First-principles data

1. LiBaBi (space group P63/mmc): GGA-PBEsol orientationally averaged effective hole mass (harmonic average) 0.112 m_0, Hill shear modulus 23.00 GPa, VRH Young's modulus 54.86 GPa, C11 66.49 GPa, C12 11.97 GPa
2. CoIr2Ni (space group No. 123): PBEsol+SOC average DOS within approximately ±0.4 eV of the Fermi level 1.511 states/eV per atom, maximum spin magnetic moment on a single atom 1.096 Bohr magnetons, largest orbital moment magnitude on any atom 0.111 Bohr magnetons
3. Ca2Zn3InGa4 (space group P-4m2), neutral H interstitial, 30-atom cell, from the pure elements: r²SCAN formation enthalpy 0.36 eV
4. (100)-oriented ClNaO2 surface (space group No. 15), thickness t = 5.8 Å: r2SCAN+rVV10 VBM depth below vacuum 5.55 eV
5. (110)-oriented Ta3VW2 surface (space group No. 123), thickness t = 9.0 Å: r²SCAN surface energy per unit area 2.85 J/m2
6. chalcopyrite CuInS2 (space group I-42d), Hf substituting for Cu, 1 in 8: PBE0 (remark: doubtful: the cell isn't fully relaxed) computed widest band gap in the vicinity of the Fermi level 1.090 eV, computed HOMO-LUMO gap 0.000 eV, total magnetization of the cell 0.750 Bohr magnetons, maximum spin magnetic moment on a single atom 0.371 Bohr magnetons [measured: undoped CuInS2 (chalcopyrite, I-42d): band gap = 1.5 eV (298 K)]
7. HfGaAl (space group P4/nmm), (100) surface, 3.8 Å film: LDA surface energy per unit area 1.89 J/m2
8. (100)-oriented AgIn surface (space group No. 11), thickness t = 9.7 Å: HISS computed band gap 0.00 eV